Simulation summary

Calculations on CsB$_2$NbO$_6$ [R-3m, #166] with DD-r2SCANH yield a computed smallest direct gap of 5.266 eV.
Calculations on AgSbSe [Pmn21] with PET-OMat-S (machine-learned potential) yield an energy of formation of -0.04 eV/atom.
Calculations on Ti$_2$Al [P6$_3$/mmc, #194] with DFT-r2SCAN yield a lowest optical phonon at the zone centre (negative if imaginary) of 129.0 cm⁻¹.
With DFT (LDA), we obtain for WS3 [Imma] (remark: doubtful: it includes the strain energy of another functional's geometry) an energy of formation of -0.43 eV/atom.